* CoO (space group No. 5): r²SCAN+U mass per unit volume 6.33 g/cm3, decomposition energy (negative if stable) 36 meV per atom, N(EF) 0.08 per eV per atom; vs experiment: CoO (rocksalt, Fm-3m): density = 6.5 g/cm³
* La₂TeBr₂ (space group No. 166): r²SCAN+rVV10 mass per unit volume 5.50 g/cm3, cohesive energy per atom 4.70 eV per atom, N(EF) 0.315 per eV per atom
* MnTe (space group No. 129): r²SCAN+rVV10 mass per unit volume 5.27 g/cm3, cohesive energy per atom 3.55 eV per atom; vs experiment: MnTe (P63/mmc): cohesive energy = 585 kJ/mol (heats of formation); MnTe (hexagonal, P63/mmc): density = 6 g/cm³ (298 K)
* KFe₃S₆ (space group No. 140): r²SCAN mass per unit volume 2.53 g/cm3, decomposition energy (negative if stable) 170 meV per atom, cohesive energy per atom 3.81 eV per atom, N(EF) 0.74 per eV per atom
* Si₃As₄O₁₂ (space group No. 146): GGA-PBE mass per unit volume 1.94 g/cm3, decomposition energy (negative if stable) 38 meV per atom, cohesive energy per atom 5.23 eV per atom
* In₂ClF (space group No. 11): r²SCAN+rVV10 mass per unit volume 4.84 g/cm3, cohesive energy per atom 3.26 eV per atom
* Ti₂SBr₂ (space group No. 12): r²SCAN mass per unit volume 4.31 g/cm3, decomposition energy (negative if stable) 37 meV per atom, cohesive energy per atom 4.45 eV per atom
* TiClF₃ (space group No. 87): r²SCAN+rVV10 mass per unit volume 2.76 g/cm3, decomposition energy (negative if stable) 11 meV per atom, cohesive energy per atom 4.99 eV per atom
* Ce3PaSc2 (space group I41/amd): r²SCAN mass per unit volume 7.88 g/cm3, decomposition energy (negative if stable) 98 meV per atom, cohesive energy per atom 4.29 eV per atom, N(EF) 1.78 per eV per atom
* MoSeS (space group No. 164): r²SCAN+D4 mass per unit volume 5.89 g/cm3, decomposition energy (negative if stable) 10 meV per atom
* MnF2 (space group Fm-3m): r²SCAN+U mass per unit volume 4.45 g/cm3; vs experiment: MnF2 (tetragonal, P42/mnm): density = 3980 kg/m³ (298 K)
* Cs₂Zn₃SnP₄ (space group No. 132): GGA-PBE mass per unit volume 4.47 g/cm3, decomposition energy (negative if stable) 35 meV per atom, cohesive energy per atom 2.51 eV per atom, N(EF) 0.03 per eV per atom
* rhombohedral Ni3Se2 (space group R32): r²SCAN mass per unit volume 7.47 g/cm3, decomposition energy (negative if stable) -21 meV per atom, cohesive energy per atom 4.09 eV per atom, N(EF) 0.43 per eV per atom; vs experiment: density = 7.287 g/cm³ (rhombohedral, X-ray density)
* tavorite-type Fe(SO₄)F (space group No. 15): r²SCAN mass per unit volume 3.43 g/cm3, cohesive energy per atom 4.56 eV per atom
* Cs₃CoCl₅ (space group No. 140): r²SCAN+U+rVV10 mass per unit volume 3.53 g/cm3, decomposition energy (negative if stable) -2 meV per atom
* Th₂Pd (space group No. 140): r²SCAN mass per unit volume 11.86 g/cm3, cohesive energy per atom 5.84 eV per atom, N(EF) 0.973 per eV per atom
* PaScOs₂ (space group No. 225): r²SCAN mass per unit volume 14.56 g/cm3, cohesive energy per atom 7.03 eV per atom, N(EF) 0.77 per eV per atom
* LiGeSiN₃ (space group No. 9): GGA-PBE mass per unit volume 3.90 g/cm3, decomposition energy (negative if stable) 4 meV per atom, cohesive energy per atom 5.00 eV per atom
* CsMnCl3 (space group Pm-3m): GGA-PBE mass per unit volume 3.62 g/cm3, decomposition energy (negative if stable) 32 meV per atom, cohesive energy per atom 3.30 eV per atom; vs experiment: CsMnCl3 (CsMnCl3 I (rhombohedral, 9-layer), R-3m): density = 3.48 g/cm³ (immersion)
* Mg₂In₄GaSn (space group No. 123): GGA-PBE mass per unit volume 5.89 g/cm3, decomposition energy (negative if stable) 40 meV per atom, cohesive energy per atom 2.29 eV per atom, N(EF) 0.43 per eV per atom
* RbTh2Se6 (space group Immm): r²SCAN mass per unit volume 6.28 g/cm3, N(EF) 0.083 per eV per atom
* S₂Br₂ (space group No. 41): r²SCAN+D4 mass per unit volume 3.14 g/cm3, decomposition energy (negative if stable) -21 meV per atom
* Ba₃Al₂Ge₃ (space group No. 63): r²SCAN mass per unit volume 4.44 g/cm3, cohesive energy per atom 3.68 eV per atom, N(EF) 0.20 per eV per atom
* Cs2HgPb (space group Cmcm): r²SCAN mass per unit volume 5.82 g/cm3, decomposition energy (negative if stable) -3 meV per atom, cohesive energy per atom 1.49 eV per atom